Calculated properties

transition-state theory on r²SCAN+rVV10 (no better than guessing on published processes) predicts that the initial uptake of tetrakis(tert-butoxo)hafnium with no inhibitor on clean Cu(111) vs. amorphous Al2O3 with 7.2 OH/nm² (precursor partial pressure 10 Pa) (remark: this method missed its lab check on sticking probabilities; first steps on ideal surfaces, not a film's selectivity; one patch of a glass that a learned potential made; the limits are for a further step that takes 1 s or no time; the slab has a lower form; this approach missed its lab check on selectivity; uptake on Al2O3 is rough) has a lower limit of log10 r_uptake(Cu(111)) − log10 r_uptake(Al2O3) at 350 °C of -3.9 and an upper bound on log10 of the uptake-rate ratio, Cu(111) to Al2O3, at 350 °C of -0.2.